Calculated properties

* Mo7Pt3W2 (#6): r²SCAN density of states within about 0.4 eV of the Fermi energy 0.789 states/eV per atom
* Al8C3N4 (#166), Sb on the Al site (SbAl) (next to 3 C), 1 in 24: HSE density of states within about 0.4 eV of the Fermi energy 0.091 states/eV per atom
* AgAl7Ca2 (#21), Sn on the Al site (SnAl) (site 4 of 5), 1 in 21: GGA-PBEsol density of states within about 0.4 eV of the Fermi energy 0.292 states/eV per atom
* In2NTi6 (#164), neutral vacancy on the In sublattice (VIn), 27-atom cell: r2SCAN+D3(BJ)-ATM density of states within about 0.4 eV of the Fermi energy 1.139 states/eV per atom